Calculated properties

We ran GGA-PBE on ordered Al0.5Ga0.5N [P3m1, trigonal] and found that its calculated bandgap is 2.88 eV.

We ran GGA-PBEsol on the (11-20) surface of AlAsIn2Sb2 [P3m1, trigonal] (9.0 Å film) (remark: doubtful: it includes the strain energy of another functional's geometry) and found that its specific surface energy is 0.52 J/m2.

We ran DFT-LDA on Hf2S2Se4Zr [Cm, monoclinic] (remark: doubtful) and found that its effective mass of electrons is 0.50 mₑ.

We ran GGA-PBEsol on HfZrZn [I4mm] and found that its C13 is 100.3 GPa, its C33 is 132.7 GPa, its C44 is 85.63 GPa, its Hill-averaged Poisson ratio is 0.318, its polycrystalline P-wave velocity is 4.273 km/s and its transverse elastic wave velocity in the polycrystal is 2.207 km/s.